{"formula": "clean m-HfO2(-111)", "case": "ligand transfer O* + BBr3 → O-BBr2* + Br*, which hands Br to a top Hf atom (originally bonded to 6 O), periodic surface cell, 1.31 nm² in area", "xc": "transition-state theory on r2SCAN+rVV10", "remark": "not checked against measurements; a higher saddle may lie on the way; the saddle covers only a later part of the step", "log10 of the rate constant of crossing the barrier in s⁻¹ (from the adsorbed state, 150 °C)": 9.3, "log10 of the rate constant of crossing the barrier in s⁻¹ (from the adsorbed state, 250 °C)": 9.9, "log10 of the rate constant of crossing the barrier in s⁻¹ (from the adsorbed state, 350 °C)": 10.4}